bare GaP(110) surface, recoil ejection of P from the surface, 1.25 nm² slab at 0 K, P launched along the outward normal from 2.13 Å below the top atom, 4 bonds to substrate Ga | r²SCAN molecular dynamics (remark: not checked against measurements) | outward kinetic energy left to the P once it has escaped (estimated after a recoil of 11.29 eV): 0.75 eV | outward kinetic energy left to the P once it has escaped (estimated after a recoil of 11.62 eV): 1.58 eV | outward kinetic energy left to the P once it has escaped (estimated after a recoil of 12.99 eV): 3.87 eV